Computed values

When V4CrC4 [I4/m, tetragonal] is calculated with DFT-r2SCAN, the net spin moment is 0.00 μ_B/atom. We ran DFT-r2SCAN on TaNiGa [Cmcm, orthorhombic] and found that its net spin moment is 0.28 μ_B/atom. When Pb2Re2O9 [P-1, triclinic] is calculated with DFT-r2SCAN, the net spin moment is 0.00 μ_B/atom. When NaLi4F5 [R-3m] is calculated with DFT-r2SCAN, the net spin moment is 0.00 μ_B/atom. When La3RuN4S [Pnma] is calculated with DFT-r2SCAN, the net spin moment is 0.00 μ_B/atom. We ran r²SCAN+U on LiCuO2 [R-3m, rhombohedral] and found that its net spin moment is 0.00 μ_B/atom. When PdZnAs [F-43m, cubic] is calculated with DFT-r2SCAN, the net spin moment is 0.00 μ_B/atom. When BaLa2ZnS5 [I4/mcm, tetragonal] is calculated with DFT-PBEsol, the net spin moment is 0.00 μ_B/atom. We ran r²SCAN+U on BaBi2Co2O8 [R-3, rhombohedral] and found that its net spin moment is 0.00 μ_B/atom. When Sc2GeO5 [C2/c] is calculated with DFT-r2SCAN, the net spin moment is 0.00 μ_B/atom. When Zn4H2SCl4 [I41/amd] is calculated with DFT-HSE06, the net spin moment is 0.00 μ_B/atom. When BaSeF [C2/m] is calculated with DFT-r2SCAN, the net spin moment is 0.00 μ_B/atom.